Computed values

hybrid DFT (HSE06) predicts that a neutral Sr vacancy in SrAgCuGe2 [I-4m2] (25-atom cell, from the pure elements) (remark: doubtful: it includes the strain energy of another functional's geometry) has a defect formation energy of 3.93 eV.
DFT (LDA) gives Cl substituting for O (next to 1 Cu) in Ba2CuO3 [Immm] (1 in 15) a density of states within about 0.4 eV of the Fermi level of 0.172 states/eV per atom.
hybrid DFT (HSE06) predicts that LiC2HO2 (110) [P-1] (8.9 Å thick film) has an electron affinity of 3.14 eV.
r²SCAN+D3(BJ) gives Pd4SeS7 [P3m1] a density of states within about 0.4 eV of the Fermi level of 0.306 states/eV per atom and an energy of mixing from PdSe2 and PdS2 in the P-3m1 structure of 2.187 meV/atom.
HISS predicts that a 2D form of ZrSn3Se8 [P2/m] (1 ML) has a computed smallest direct gap of 1.202 eV.
hybrid DFT (HSE06) gives Ag substituting for Ru (site 2 of 3) in Ru5Rh2Al7 [P2/m] (1 of 10 replaced) a density of states within about 0.4 eV of the Fermi level of 0.252 states/eV per atom.
DFT (r2SCAN) predicts that the (100) surface of CaZrIr2Al [I-4m2] (6.3 Å film) has a mean distance to the nearest neighbour of 2.638 Å, a distance between the film's outermost nuclei of 4.283 Å and a shortest distance between two atoms of 2.489 Å.
vdW-DF-cx predicts that a sheet of InGaS2 [P63mc] (2 layers) (remark: doubtful) has an electron affinity of 4.71 eV.